DFT results

When the scission of the Si-N bond of Si(NH2)(OH)2-NHSiH3 (a Si3N4 model cluster) by OH⁻ in aqueous solution (3 additional explicit H₂O, etchant at 1 mol L⁻¹, associative reaction path) is calculated with r²SCAN-D4/SMD//B3LYP-D4 (remark: this method missed its lab check; probably overstates the barrier, as another protonated group would leave first; ωB97M-V's Si-N barriers are far below those from measured etch rates), the effective activation Gibbs energy at 25 °C (maximum rise above the lowest preceding minimum, reactants included) is 48.8 kJ mol⁻¹ and the log₁₀(k_TST/s⁻¹) per bond (25 °C, [etchant] = 1 M) is 4.2. When the reaction SiH2Cl* → SiH2* + Cl* (decomposition of an adsorbed fragment; the group's Cl moves to a surface Si atom that is three or more bonds from its site, and its Si atom bonds to a surface Si atom that is two bonds from its site) at the two atoms of one dimer (Ge-SiH2Cl and Ge-Cl) on clean Si(001)-(2×1) apart from the reaction site (periodic surface cell, 2.36 nm²) is calculated with RPBE//r²SCAN+rVV10 (remark: r2SCAN+rVV10 missed its lab check on barriers; a state with two lone dangling bonds may have a lower, spin-polarized form), the forward activation energy is 0.81 eV and the activation energy of the reverse reaction is 1.12 eV. When Mn impurity at the bcc-Mo Σ19(116)[1-10] STGB (X_Mo substitutional at the GB, distance to GB plane 0.9 Å, one X atom per 0.61 nm²) is calculated with r²SCAN (remark: this method missed its lab check), the E_seg vs. substitutional solute in bulk Mo (E_seg < 0: segregation favored) is -0.59 eV. When the reaction O-H* + HfCl4 → O-HfCl3* + HCl (first ligand exchange) on hydroxylated monoclinic ZrO2(-111), with 2.3 terminal OH, 2.3 bridging OH and 2.3 H2O per nm² (slab area 1.33 nm² per cell) is calculated with HSE06-D3(BJ)//r²SCAN+rVV10, the calculated thin-slab Eg including surface states prior to reaction is 5.58 eV, the position of the slab's highest filled level on the vacuum scale prior to the reaction step is -7.37 eV, the position of the initial slab's lowest empty electronic state relative to E_vac is -1.79 eV, the calculated electronic gap of the thin slab model with its surface states in the TS structure is 5.52 eV, the calculated HOMO–LUMO gap of the thin slab after reaction (including surface states, any gaseous by-product removed) is 5.55 eV and the E_HOMO − E_vac of the slab after the reaction step with any gaseous product removed is -8.32 eV. When an O atom (bonded to 2 Ga and 1 Zn; 3.77 Å from the defect) at an O vacancy holding one H (charge -1; as H on metal; the missing O was bonded to 1 Ga and 2 Zn; nearest metals Zn at 1.9 Å, Ga at 2.0 Å, Zn at 2.1 Å, Ga at 2.6 Å and Zn at 2.9 Å) in InGaZnO4 with an amorphous structure is calculated with HSE06 on r²SCAN geometries (remark: such values missed their lab check; a learned potential made the glass; metals trap two of the electrons, and in HSE06 such forms are almost never as stable as charge +1; includes a lasting rearrangement of the glass), the ¹⁷O quadrupole coupling constant (C_Q) is 5.45 MHz. We ran r²SCAN molecular dynamics on a recoiling N atom in Si3N4 (β-Si3N4 structure, off the threefold axes, bonded to 3 Si, 182-atom cell at 0 K, kicked about 3° off [10-10], 74° from pointing at a bonded neighbour, on a line that passes 0.2 Å from the N atom 4.2 Å ahead) and found that its largest single-atom E_kin excluding the struck atom, following a recoil of 11.9 eV is 0.8 eV, its largest single-atom E_kin excluding the struck atom, following a recoil of 14.3 eV is 0.9 eV, its largest single-atom E_kin excluding the struck atom, following a recoil of 17.2 eV is 1.1 eV, its largest single-atom E_kin excluding the struck atom, following a recoil of 18.8 eV is 1.1 eV and its largest single-atom E_kin excluding the struck atom, following a recoil of 20.6 eV is 1.0 eV. We ran r²SCAN on SnO2:Br (P42/mnm, 3.12% of the O sublattice, [Br] = 1.7×10²¹ cm⁻³) (periodic array of neutral dopants, at the undoped r2SCAN lattice, site symmetry m, no spin-orbit coupling) (remark: not checked against measurements; another form is close in energy, and other methods may prefer it) and found that its Fermi level position above the conduction band edge of the undoped host in the rigid-band approximation (RBA) at the same electron count is 1.580 eV and its DOS(EF) of the pristine host under equivalent rigid-band electron doping is 2.3e+21 per eV per cm³. When copper at an interstitial site in α-quartz SiO2 [P3_221] (charge +2, spin 1/2, about C1 symmetry, nucleus: O with 2 Si at 1.63 to 1.67 Å, 2.4 Å from the atom with the most spin) is calculated with r²SCAN on HSE06 geometries, the Voronoi spin population of the atom is 0.020 electrons.